DFT results

Crystal	Symmetry	Method	Result	lab value
orthorhombic Rb₅Li₈Mg₆H₈F₁₇	Amm2	r2SCAN+rVV10	density 3.23 g/cm³; energy above competing phases 33 meV/atom; cohesive energy 3.86 eV/atom	-
cubic ZnGa₆SiAs₈	F4̄3m	r2SCAN	density 5.12 g/cm³; energy above competing phases 28 meV/atom; cohesive energy 3.27 eV/atom	-
tetragonal Pd₅GaAs	P4/mmm	r2SCAN	density 10.42 g/cm³; energy above competing phases -18 meV/atom; cohesive energy 4.24 eV/atom; states at Fermi level 0.11 per eV per atom	-
tetragonal Li₂O₂ (dilithium peroxide)	P4₂/mnm	r2SCAN	density 1.98 g/cm³; energy above competing phases 46 meV/atom; cohesive energy 3.69 eV/atom	Li2O2 (P63/mmc): density 2.3 g/cm³